| Formula | System | Functional | Remark | Parent-crystal ΔE vs. bulk monoclinic (P21/c) [meV per cation] |
|---|---|---|---|---|
| unsupported 2-cation-layer Hf<sub>0.5</sub>Zr<sub>0.5</sub>O<sub>2</sub> (111) slab cleaved from the centrosymmetric orthorhombic Pbcn phase | indices in the a, b, c = 4.9, 5.7, 5.2 Å setting, Hf/Zr alternating plane by plane, adsorbate-free | one-shot HSE06 on r²SCAN+rVV10 orbitals and geometries | not checked against measurements | 82.2 |